Formula, Space group, Theory, Crystal density [g/cc], Energy above the convex hull of competing phases [meV/atom]
LiVSiO₄, Imma, r2SCAN+U, 3.92, 32